Simulation summary

Crystal, Symmetry, Case, Functional, Remark, Result
monoclinic zirconium(IV) oxide, -, "germanium–lanthanum complex (GeZr–LaZr), charge 0, spin 1/2, about C1 symmetry", PBEsol on HSE06 geometries, "a lower, rearranged state exists", net spin on all the Ge atoms 0.00 electrons; net spin on all the La atoms 0.01 electrons; net spin on all the O atoms 1.01 electrons; net spin on all the Zr atoms -0.02 electrons
zinc blende Si0.5Ge0.5, -, "interstitial manganese atom (Mn_i), an ordered alloy, charge 0, spin 3/2, about C3v symmetry", r²SCAN on HSE06 geometries, the ground state is unsure, net spin on all the Ge atoms -0.20 electrons; net spin on all the Mn atoms 3.28 electrons; net spin on all the Si atoms -0.09 electrons
alpha-quartz silicon(IV) oxide, -, "germanium–sulfur complex (GeSi–SO), charge -1, spin 1/2, about C1 symmetry", DD-PBE0 on HSE06 geometries, "a lower, rearranged state exists", net spin on all the Ge atoms 0.41 electrons; net spin on all the O atoms 0.27 electrons; net spin on all the S atoms 0.31 electrons; net spin on all the Si atoms 0.01 electrons
alpha-quartz germanium(IV) oxide, P3121, "hafnium–silicon complex (HfGe–SiGe), charge +1, spin 1/2, about C1 symmetry", DD-PBE0 on HSE06 geometries, "HSE06, which gave the structure, may spread the hole too far", net spin on all the Ge atoms 0.00 electrons; net spin on all the Hf atoms -0.01 electrons; net spin on all the O atoms 1.03 electrons; net spin on all the Si atoms -0.02 electrons